When a Cl atom (bonded to Hf; Cl-Hf 2.30 Å) of intact adsorbed HfCl4 on unpassivated Si(111) surface in the 2×2 adatom–rest-atom structure (adsorption density 0.65 nm⁻²) is calculated with r2SCAN ΔSCF on r2SCAN+rVV10 geometries (remark: its lab check passed, but had no case like this; the real surface's full reconstruction is left out; partly dissociated, with a bond stretched by over 18%; at best metastable, as a reacted form is lower), the binding energy E$_b$ of the chlorine 2p3/2 level with respect to the vacuum level of the surface without adsorbates (calibrated to one measured line) is 204.13 eV.
We ran HSE06 ΔSCF on r2SCAN+rVV10 geometries on a Cl atom (bonded to Si, and to Al of the surface; one of 2 alike) of intact adsorbed Si2Cl6 on bare AlN(10-10) (coverage 1.08 per nm²) (remark: its lab check passed, but had no case like this; at best metastable, as a reacted form is lower) and found that its binding energy E$_b$ of the chlorine 2p3/2 level with respect to the vacuum level of the surface without adsorbates (calibrated to one measured line) is 206.26 eV.
We ran RPBE ΔSCF on r2SCAN+rVV10 geometries on a Cl atom (bonded to 4 Cu of the surface) of reacted SiCl4 (split into Cl3Si (on Cu) and Cl (on Cu)) on bare Cu(100) surface (adsorption density 0.99 nm⁻²) (remark: its lab check passed, but had no case like this; other products may be lower) and found that its binding energy of the Cl 2p3/2 photoemission line (zero at the Fermi level, calibrated using one measured line) is 198.72 eV.
We ran r2SCAN ΔSCF on r2SCAN+rVV10 geometries on a Cl atom (in Cl4W; bonded to W; one of 4 alike) of the adsorbed product of the step O-H* + O-WCl5* → (O)2WCl4* + HCl (earlier: WCl6 binds at O-H and loses Cl as HCl) on amorphous SiO2 with 4.1 OH per nm² (coverage 0.69 per nm²) (remark: its lab check passed, but had no case like this; one small patch, and a learned potential made the glass; the surface is metastable, as it has a lower form; the product may have lower forms; less sure, as electrons probably drifted into a level that the hole pulls down) and found that its binding energy E$_b$ of the chlorine 2p3/2 level with respect to the vacuum level of the surface without adsorbates (calibrated to one measured line) is 204.68 eV.
We ran r2SCAN ΔSCF on r2SCAN+rVV10 geometries on a Cl atom (bonded to Si, and to 3 Ta of the surface) of intact adsorbed SiMe3Cl on bare Ta(110) surface (adsorption density 0.81 nm⁻²) (remark: its lab check passed, but had no case like this; at best metastable, as a reacted form is lower) and found that its binding energy of the Cl 2p3/2 photoemission line (zero at the Fermi level, calibrated using one measured line) is 200.96 eV.
We ran PBEsol ΔSCF on r2SCAN+rVV10 geometries on a Cl atom (bonded to Ge, and to Ir of the surface; one of 3 alike) of intact adsorbed GeCl4 on bare Ir(111) (coverage 0.98 per nm²) (remark: its lab check passed, but had no case like this; partly dissociated, with a bond stretched by over 18%; at best metastable, as a reacted form is lower) and found that its binding energy of the Cl 2p3/2 photoemission line (zero at the Fermi level, calibrated using one measured line) is 197.93 eV.
We ran PBEsol ΔSCF on r2SCAN+rVV10 geometries on a Cl atom (bonded to Ta, and to Si of the surface; Cl-Ta 2.85 Å, Cl-surface Si 2.08 Å) of intact adsorbed TaCl5 on clean β-Si$_3$N$_4$(0001) surface (adsorption density 0.67 nm⁻²) (remark: its lab check passed, but had no case like this; the surface is metastable, as it has a lower form; partly dissociated, with a bond stretched by over 18%) and found that its binding energy E$_b$ of the chlorine 2p3/2 level with respect to the vacuum level of the surface without adsorbates (calibrated to one measured line) is 205.83 eV.
We ran r2SCAN ΔSCF on r2SCAN+rVV10 geometries on a Cl atom (bonded to Si; accepting an H bond from O) of intact adsorbed Si2Cl6 on OH-terminated m-ZrO$_2$($\bar{1}$11) (4.5 bridging OH nm⁻²) (adsorption density 0.75 nm⁻²) (remark: its lab check passed, but had no case like this; partly dissociated, with a bond stretched by over 18%; a bond of the surface opens) and found that its binding energy E$_b$ of the chlorine 2p3/2 level with respect to the vacuum level of the surface without adsorbates (calibrated to one measured line) is 202.99 eV.
We ran HSE06 ΔSCF on r2SCAN+rVV10 geometries on a Cl atom (bonded to Ge of the surface) of reacted Cl2 (split into Cl (on Ge) and Cl (on Si)) on Si$_{0.5}$Ge$_{0.5}$(100) with Si–OH and Ge–H on every dimer, alternating sides along the dimer row (adsorption density 0.82 nm⁻²) (remark: one random arrangement of the alloy; other products may be lower) and found that its binding energy E$_b$ of the chlorine 2p3/2 level with respect to the vacuum level of the surface without adsorbates (calibrated to one measured line) is 203.25 eV.
We ran PBEsol ΔSCF on r2SCAN+rVV10 geometries on a Cl atom (bonded to W, and to Ti of the surface; one of 4 alike) of intact adsorbed WCl5 on bare, unpassivated (001) surface of the C54 polymorph of TiSi$_2$ (adsorption density 0.64 nm⁻²) (remark: its lab check passed, but had no case like this; the thin slab distorts; the surface is metastable, as it has a lower form; at best metastable, as a reacted form is lower) and found that its binding energy of the Cl 2p3/2 photoemission line (zero at the Fermi level, calibrated using one measured line) is 198.78 eV.
We ran r2SCAN ΔSCF on r2SCAN+rVV10 geometries on a Cl atom (bonded to Si, and to Ge of the surface) of intact adsorbed Si2Cl6 on clean (100) surface of germanium with p(2×2) ordering of buckled dimers (adsorption density 0.78 nm⁻²) (remark: its lab check passed, but had no case like this; at best metastable, as a reacted form is lower) and found that its binding energy E$_b$ of the chlorine 2p3/2 level with respect to the vacuum level of the surface without adsorbates (calibrated to one measured line) is 204.44 eV.
We ran r2SCAN ΔSCF on r2SCAN+rVV10 geometries on a Cl atom (bonded to Sn; one of 2 alike) of intact adsorbed SnCl4 on monoclinic HfO$_2$($\bar{1}$11) hydroxylated to 2.3 bridged and 2.3 terminal OH groups/nm² (adsorption density 0.76 nm⁻²) (remark: its lab check passed, but had no case like this; a bond of the surface opens) and found that its binding energy E$_b$ of the chlorine 2p3/2 level with respect to the vacuum level of the surface without adsorbates (calibrated to one measured line) is 203.92 eV.